Computed values

At the r²SCAN+U+rVV10 level, BiCoMn2O6 (space group P4_2/n) shows a density ρ of 7.44 g/cm³, an energy relative to competing phases of 61 meV/atom and an electronic DOS g(E_F) of 0.07 per eV per atom.

At the r²SCAN+rVV10 level, GeMoSe5 (space group Immm) shows a density ρ of 4.63 g/cm³, an energy relative to competing phases of 183 meV/atom and an atomization energy per atom of 3.64 eV per atom.

According to r²SCAN+rVV10, Sc3Zr4S7 (space group P-6) has a density ρ of 4.82 g/cm³, an energy relative to competing phases of 78 meV/atom, an atomization energy per atom of 6.09 eV per atom and an electronic DOS g(E_F) of 0.40 per eV per atom.

At the r²SCAN+rVV10 level, cubic Rb2TeI6 shows a density ρ of 4.54 g/cm³, an energy relative to competing phases of 11 meV/atom and an atomization energy per atom of 2.31 eV per atom.

At the r²SCAN+U level, Ni2MnGeO6 (space group R3) shows a density ρ of 5.92 g/cm³ and an energy relative to competing phases of 16 meV/atom.

According to r²SCAN, Zr2Os3Zn (space group P63/mmc) has a density ρ of 13.66 g/cm³, an energy relative to competing phases of 115 meV/atom, an atomization energy per atom of 6.54 eV per atom and an electronic DOS g(E_F) of 0.73 per eV per atom.

According to r²SCAN+rVV10, Bi2Al4O8(O2) (space group Pnma) (non-spin-polarized) has a density ρ of 6.16 g/cm³ and an atomization energy per atom of 5.52 eV per atom.

According to r²SCAN, Li7VAl7Si8 (space group F-43m) has a density ρ of 2.08 g/cm³, an energy relative to competing phases of 137 meV/atom, an atomization energy per atom of 3.54 eV per atom and an electronic DOS g(E_F) of 0.28 per eV per atom.

At the r²SCAN level, SrMnO2 (space group Pmmn) shows a density ρ of 5.16 g/cm³, an energy relative to competing phases of 61 meV/atom and an atomization energy per atom of 5.10 eV per atom.

At the r²SCAN+U level, Fe23O32 (space group C2/m) shows a density ρ of 5.02 g/cm³ and an energy relative to competing phases of 13 meV/atom.

According to r²SCAN+rVV10, LaAl3Te6 (space group P-62m) has a density ρ of 4.30 g/cm³, an energy relative to competing phases of 183 meV/atom and an atomization energy per atom of 3.73 eV per atom.

According to r²SCAN+rVV10, Ga2SiO5 (space group Pnma) has a density ρ of 4.61 g/cm³, an energy relative to competing phases of 20 meV/atom and an atomization energy per atom of 5.61 eV per atom.

According to r²SCAN+U, Cu2CrO5 (space group C2/m) has a density ρ of 4.30 g/cm³.

At the r²SCAN+rVV10 level, MnCoAsF (space group Pmmn) shows a density ρ of 5.77 g/cm³, an energy relative to competing phases of 220 meV/atom, an atomization energy per atom of 4.16 eV per atom and an electronic DOS g(E_F) of 0.48 per eV per atom.

At the r²SCAN level, Au2InSn2Si3 (space group P3m1) shows a density ρ of 7.55 g/cm³, an energy relative to competing phases of 76 meV/atom, an atomization energy per atom of 3.76 eV per atom and an electronic DOS g(E_F) of 0.24 per eV per atom.

At the r²SCAN+U level, MgMnZr2O5N (space group P31m) shows a density ρ of 5.13 g/cm³.

At the r²SCAN level, MnGeSi2N5 (space group P2_1/c) shows a density ρ of 4.15 g/cm³, an energy relative to competing phases of 33 meV/atom and an atomization energy per atom of 5.30 eV per atom.

According to r²SCAN, Mg3GeO5 (space group P21/m) has a density ρ of 4.04 g/cm³, an energy relative to competing phases of 13 meV/atom and an atomization energy per atom of 5.22 eV per atom.

At the PBEsol level, Cr6CN3 (space group R3) shows a density ρ of 6.83 g/cm³, an energy relative to competing phases of 51 meV/atom and an electronic DOS g(E_F) of 0.98 per eV per atom.

At the revTPSS level, FeRhAl2 (space group P4/mmm) shows a density ρ of 7.14 g/cm³ and an electronic DOS g(E_F) of 0.67 per eV per atom.

At the r²SCAN level, Lu2Co15Ru2 (space group Cm) shows a density ρ of 9.86 g/cm³, an energy relative to competing phases of 33 meV/atom, an atomization energy per atom of 4.92 eV per atom and an electronic DOS g(E_F) of 0.66 per eV per atom.

At the PBEsol level, Ca5PtSi2 (space group I4/mcm) shows a density ρ of 3.84 g/cm³, an energy relative to competing phases of 81 meV/atom and an electronic DOS g(E_F) of 0.28 per eV per atom.

According to r²SCAN+rVV10, MnFeSnSe3 (space group Cmcm) has a density ρ of 5.98 g/cm³, an energy relative to competing phases of 121 meV/atom, an atomization energy per atom of 3.80 eV per atom and an electronic DOS g(E_F) of 0.10 per eV per atom.

At the r²SCAN level, Ir6Ge (space group C2/m) shows a density ρ of 19.60 g/cm³, an energy relative to competing phases of 70 meV/atom, an atomization energy per atom of 6.69 eV per atom and an electronic DOS g(E_F) of 0.72 per eV per atom.